Calculated properties

| crystal | symmetry | method | remark | result |
|---|---|---|---|---|
| CsNaSe | P4/nmm | PBEsol | - | calculated band gap 2.11 eV |
| BaSrMg2Si2 | P4mm | HSE06 | - | mean atomic volume 27.1 Å^3/atom |
| MgBe2F6 | P-31m | rMS-RPBEl | doubtful | harmonic mean of the directional hole effective masses 6.766 m₀ |
| Cd3HgSSeTe2 | Cm | PET-OMAD-S (machine-learned potential) | - | ΔHf -0.38 eV per atom |
| Ga3AlAsSb3 | Cm | PBE0 | - | calculated band gap 1.37 eV |
| Sc4P3Se | Pm-3m | r²SCAN | - | electron-phonon coupling constant λ 0.181; electron mean free path λ (300 K) 15.09 nm |
| IrNiGeSi | Pmn21 | HSE06 | doubtful: it includes the strain energy of another functional's geometry | ΔHf -0.59 eV per atom |
| MoZn | P21/m | HSE06 | doubtful: it includes the strain energy of another functional's geometry | ΔHf 0.09 eV per atom |